Task: estimate the evGW@r2SCAN result for ordered In0.6Al0.4P0.2Sb0.8 [C2] (-1.5% biaxial strain in the (001) plane).
Answer: calculated band gap 1.35 eV